DFT results

| compound | space group | functional | result | measured |
|---|---|---|---|---|
| Sc2PtAl3 | P63/mmc | r2SCAN | cell volume per atom 17.2 A^3/atom | - |
| CaBeVN3 | P21/c, No. 14 | r2SCAN | cell volume per atom 11.2 A^3/atom | - |
| NaAlP2S6 | Fdd2, No. 43 | r2SCAN | cell volume per atom 23.6 A^3/atom | - |
| AuSi2P3 | Imm2, No. 44 | r2SCAN | cell volume per atom 19.1 A^3/atom | - |
| ReOs6 | Pnma, No. 62 | r2SCAN | formation energy per atom -0.05 eV per atom | - |
| iron oxyhydroxide | I212121, No. 24 | r2SCAN+U | theoretical density 2.44 g/cc; ΔE vs. competing phases 190 meV/atom | FeO(OH) (goethite, Pnma): density 4.4 g/cm³ (specific gravity) |
| RbInSn2Se6 | P1 | r2SCAN+rVV10 | magnetic moment per atom 0.00 μB/atom | - |
| LaY2ScO6 | P-1 | PBE | calculated bandgap 4.24 eV | - |
| α-diselenium dibromide | - | r2SCAN+D4 | theoretical density 4.26 g/cc; ΔE vs. competing phases -1 meV/atom | - |
| Tl2MnO4 | P-3m1, No. 164 | r2SCAN+rVV10 | theoretical density 7.94 g/cc; ΔE vs. competing phases 143 meV/atom; crystal binding energy relative to isolated atoms 4.01 eV per atom | - |
| CaPt6B4 | P-3m1, No. 164 | r2SCAN | theoretical density 12.23 g/cc; crystal binding energy relative to isolated atoms 5.99 eV per atom; density of states at the Fermi level 0.28 per eV per atom | - |
| cubic BaVO3 | - | r2SCAN+U | theoretical density 6.42 g/cc; ΔE vs. competing phases 90 meV/atom; density of states at the Fermi level 0.30 per eV per atom | - |